Calculated properties

| Crystal | Space group | Case | Method | E_f [eV per atom] | observed |
|---|---|---|---|---|---|
| TaOI3 | C2/m | - | r2SCAN+rVV10 | -1.26 | - |
| PtAlGe | F-43m, #216 | - | PBEsol | -0.66 | - |
| SrCa3Sb4S8F4 | P1, #1 | - | r2SCAN+rVV10 | -1.96 | - |
| HfSn2Se4 | Pbam | - | r2SCAN+rVV10 | -0.89 | - |
| Ge4Te5 | R3m, #160 | no spin | r2SCAN+rVV10 | -0.04 | - |
| CuMgV2O7 | P2/c, #13 | - | r2SCAN+U | -2.23 | - |
| tetragonal BiOCl | P4/nmm, #129 | - | r2SCAN+rVV10 | -1.50 | formation enthalpy = -366.9 kJ/mol (tetragonal, 298 K) |
| V3Cr3GeSi | Ia-3, #206 | - | PBEsol | -0.43 | - |